Calculated properties

| compound | space group | theory | remark | formation energy [eV per atom] |
|---|---|---|---|---|
| AgAuZr6 | I4/mmm | r2SCAN+D3(BJ) | doubtful: it includes the strain energy of another functional's geometry | -0.20 |
| Ti3TaNb2Ru6 | P-3m1 | r²SCAN | - | -0.56 |
| CuRh5 | C2/m | vdW-DF-C09 | doubtful: it includes the strain energy of another functional's geometry | 0.07 |
| LaAcS4 | Cm | SCAN | doubtful: it includes the strain energy of another functional's geometry | -2.13 |